Computed values

| Formula | Case | Theory | Shortest bond from adsorbate B to surface Rh [Å] | Shortest bond from adsorbate H to surface Rh [Å] | Longest B-H bond length within the adsorbate [Å] |
|---|---|---|---|---|---|
| BH2 on Cl-precovered Rh(111) (6.0 Cl/nm²) | in-plane cell area 1.01 nm² | rev-vdW-DF2 | 2.08 | 1.63 | 1.49 |